HSE06 predicts that Ni<sub>3</sub>Sn<sub>4</sub> intermetallic [C2/m] (remark: not checked against measurements) has a total Fermi surface area, summed over both spins of 21.9 Å⁻², an average Fermi velocity of 9.02 ×10⁵ m/s and a density of states at the Fermi level of 0.287 states/(eV atom). LAK gives MoPt2-type Pt<sub>2</sub>W (remark: not checked against measurements) a total Fermi surface area, summed over both spins of 33.9 Å⁻², an average Fermi velocity of 6.87 ×10⁵ m/s and a density of states at the Fermi level of 0.545 states/(eV atom).